Calculated properties

| Crystal | Symmetry | Case | Method | Remark | Result |
|---|---|---|---|---|---|
| θ-Al$_2$Cu | - | tantalum on the copper site (Ta$_{Cu}$), doped with 25% tantalum | DFT-PBEsol | - | D(E) averaged from about 0.4 eV below to about 0.4 eV above E$_F$ 0.415 states/eV per atom |
| (11$\bar{2}$0) ordered MgSe$_{0.25}$Te$_{0.75}$ surface | R3m, no. 160 | 6.7 Å slab | DFT-PBEsol | - | surface energy per unit area 0.40 J m⁻² |
| (001) thenardite-type cadmium orthosilicate surface | - | 5.9 Å slab | r2SCAN+D3(BJ)-ATM | - | IP 6.94 eV |
| Zr2O | P42/mnm | (001) surface, 4.9 Å film | HSE12s | - | D(E) averaged from about 0.2 eV below to about 0.2 eV above E$_F$ 0.554 states/eV per atom |
| (10$\bar{1}$1) ScInO surface | R$\bar{3}$m, no. 166 | 8.9 Å slab | DFT (r2SCAN) | - | calculated bandgap 0.00 eV |
| LaTeSe2O | P4/nmm | - | SevenNet-0 (machine-learned potential) | - | wavenumber of the lowest-lying optical phonon at the Brillouin zone centre (negative if imaginary) -77.22 cm^-1 |
| LaPt$_3$Al$_2$ | Cmcm, no. 63 | neutral antisite lanthanum on the aluminum sublattice (La$_{Al}$), 24-atom simulation cell | DFT (r2SCAN) | - | mean outward NN displacement Δr around the defect 0.149 Å; largest displacement magnitude among host-lattice atoms 0.911 Å |
| (010) In$_2$SnMoO$_8$ surface | Cmmm, no. 65 | 10.4 Å slab | hybrid DFT (HSE06) | - | calculated bandgap 2.34 eV |
| Sc2CoIn | P4/mmm | (110) surface, 6.7 Å film | DFT (r2SCAN) | - | net spin moment 0.04 μB/atom |
| 3R-molybdenum(IV) sulfide | R3m, no. 160 | selenium on the molybdenum site (Se$_{Mo}$), sublattice concentration 1/12 | vdW-DF2 | doubtful: it includes the strain energy of another functional's geometry | substitution energy E$_{sub}$ 5.59 eV |
| Cs$_2$RbIn$_9$ | I$\bar{4}$m2, no. 119 | - | DFT-PBEsol | - | volume 34.6 Å³/atom |
| dimagnesium tricarbide | P2$_1$/c, no. 14 | fluorine on the carbon site (F$_{C}$) (2-fold site), sublattice concentration 1/18 | DFT-PBEsol | - | substitution energy E$_{sub}$ 3.97 eV |
| Ca2Ir3O8 | R-3m | Ag substituting for Ca, 1 in 4 | DFT (r2SCAN) | - | substitution energy E$_{sub}$ 6.78 eV |
| BaPt4B4 | I4/m | - | DFT (r2SCAN) | - | enthalpy of formation -0.46 eV atom⁻¹ |
| NbCoTe$_2$ | Cmce, no. 64 | sheet, 2-layer | OFR2 | - | D(E) averaged from about 0.2 eV below to about 0.2 eV above E$_F$ 0.809 states/eV per atom |
| BaAu4In6 | P-6m2 | - | DFT (r2SCAN) | doubtful | D(E) averaged from about 0.4 eV below to about 0.4 eV above E$_F$ 0.367 states/eV per atom |
| Heusler MnCo$_2$Si | - | arsenic on the silicon site (As$_{Si}$), sublattice concentration 1/8 | hybrid DFT (HSE06) | doubtful: it includes the strain energy of another functional's geometry | substitution energy E$_{sub}$ 0.51 eV |
| ordered WVS3.5Se0.5 | P1, #1 | Ta_V (site 1 of 2), 1 in 4 | HISS | - | M$_{tot}$ per cell 4.1 μ_B; maximum local spin moment 1.478 μ_B |
| (010) NbW$_2$Mo$_3$ surface | Cmmm, no. 65 | 14.2 Å slab | HISS | - | D(E) averaged from about 0.2 eV below to about 0.2 eV above E$_F$ 0.746 states/eV per atom |
| rock-salt lead(II) selenide | Fm$\bar{3}$m, no. 225 | - | optB88-vdW | - | median optical transition energy 2.461 eV |
| IrNiCuAl | F-43m | (110) surface, 4.1 Å film | hybrid DFT (HSE06) | doubtful: it includes the strain energy of another functional's geometry | surface energy per unit area 2.08 J m⁻² |
| SnGe3O8 | C2 | Al substituting for Ge (site 2 of 2), 1 in 6 | hybrid DFT (HSE06) | - | substitution energy E$_{sub}$ -0.44 eV |
| Zr5GaCd2 | I4/mcm | - | TM | - | calculated bandgap 0.00 eV |
| ordered HfTe$_{1.5}$Se$_{1.5}$ | Pm, no. 6 | - | HSEsol | - | calculated bandgap 0.00 eV |